Computed values

| Crystal | Space group | System | Functional | Remark | Result |
|---|---|---|---|---|---|
| Ti₂AlC MAX phase | No. 194 | lead substitutional on titanium, sublattice concentration 1/16 | HSE06 | - | density of states within about 0.4 eV of the Fermi level 0.273 states/eV per atom |
| Rh-Au-In compound Rh₂AuIn | No. 123 | - | WC | - | density of states within about 0.4 eV of the Fermi level 0.867 states/eV per atom |
| Sr-Cu-Ag-Zn compound Sr₆Cu₅AgZn₆ | No. 174 | - | r2SCAN+D3(BJ) | - | density of states within about 0.4 eV of the Fermi level 0.559 states/eV per atom |
| ZrTe2 | C2/m | Sb substituting for Te, 1 in 24 | rVV10 | - | density of states within about 0.4 eV of the Fermi level 0.346 states/eV per atom |
| Ti₂Sn₂SSe₇ | No. 8 | - | rVV10 | - | density of states within about 0.4 eV of the Fermi level 0.403 states/eV per atom |
| barium copper nitride (Ba₂CuN₂) | No. 139 | - | HSE06 | - | density of states within about 0.4 eV of the Fermi level 0.492 states/eV per atom |
| IrO2 | Pa-3 | Cl substituting for O, 1 in 16 | PBEsol | - | density of states within about 0.4 eV of the Fermi level 0.613 states/eV per atom |
| Ca4InSnGe4 | P4/m | - | PBEsol | - | density of states within about 0.4 eV of the Fermi level 0.413 states/eV per atom |
| titanium platinum phosphide (TiPt₅P) | No. 123 | chlorine substitutional on phosphorus, sublattice concentration 1/4 | LDA | - | density of states within about 0.4 eV of the Fermi level 0.536 states/eV per atom |
| manganese bismuth oxide (MnBiO₄) | No. 65 | cadmium substitutional on manganese, sublattice concentration 1/4 | r2SCAN | - | density of states within about 0.4 eV of the Fermi level 0.167 states/eV per atom; spin polarisation near the Fermi level 28.06 %; net spin moment of the cell 9.809 μB; largest spin moment on one atom 3.264 μB |
| TaS2 | R-3m | Na substituting for Ta, 1 in 8 | r2SCAN+D3(BJ) | - | density of states within about 0.4 eV of the Fermi level 0.363 states/eV per atom |
| Mg14MnBi | P-6m2 | neutral Mn-on-Mg antisite (next to 1 Bi, 10 Mg and 1 Mn), 32-atom cell | r2SCAN | - | density of states within about 0.4 eV of the Fermi level 0.441 states/eV per atom; spin polarisation near the Fermi level -15.42 %; net spin moment of the cell 11.52 μB; largest spin moment on one atom 4.357 μB |
| MgLa3Pt2AuIn2 | Amm2 | Ag substituting for In, 1 in 8 | r2SCAN | - | density of states within about 0.4 eV of the Fermi level 0.605 states/eV per atom |
| Pd-Al compound PdAl₂ | No. 225 | calcium substitutional on palladium, x_Ca = 12.5% | rSCAN | - | density of states within about 0.4 eV of the Fermi level 0.319 states/eV per atom |
| Ca-Mg-Ag compound Ca₃Mg₂Ag | No. 123 | zinc substitutional on magnesium, sublattice concentration 1/8 | r2SCAN | - | density of states within about 0.4 eV of the Fermi level 0.710 states/eV per atom |
| titanium gallium antimonide (Ti₅GaSb₂) | No. 140 | neutral gallium-on-titanium antisite defect (6-fold site), 32 atoms/cell | LDA | - | density of states within about 0.4 eV of the Fermi level 0.921 states/eV per atom |
| Hf₆Zr₂CN₇ | No. 47 | - | HSE06 | - | density of states within about 0.4 eV of the Fermi level 0.234 states/eV per atom |
| Sr2TiPd3As4 | P-4m2 | Ba substituting for Sr, 10% Ba | HSE12s | - | density of states within about 0.4 eV of the Fermi level 0.295 states/eV per atom |
| Ba-Ir-Ni-Zn compound BaIrNiZn | No. 160 | gallium substitutional on zinc, sublattice concentration 1/8 | PBEsol | - | density of states within about 0.4 eV of the Fermi level 0.678 states/eV per atom |
| Sr2PtNiO6 | R-3 | - | r2SCAN | - | density of states within about 0.4 eV of the Fermi level 0.494 states/eV per atom |
| yttrium rhodium tin silicide (Y₃Rh₉Sn₃Si₂) | No. 189 | lutetium substitutional on yttrium, sublattice concentration 1/6 | MS-B86bl | - | density of states within about 0.4 eV of the Fermi level 0.280 states/eV per atom |
| Sr-Mg-Au compound SrMgAu | No. 62 | - | r2SCAN | - | density of states within about 0.4 eV of the Fermi level 0.513 states/eV per atom |
| V-Fe-Ir-Pt compound VFeIrPt | No. 47 | osmium substitutional on iron, sublattice concentration 1/8 | r2SCAN | doubtful | density of states within about 0.4 eV of the Fermi level 0.585 states/eV per atom; spin polarisation near the Fermi level -49.04 %; net spin moment of the cell 12.96 μB; largest spin moment on one atom 3.163 μB |
| Pd3CuO6 | Cmmm | neutral Cu interstitial, 30-atom cell | r2SCAN | - | density of states within about 0.4 eV of the Fermi level 0.306 states/eV per atom |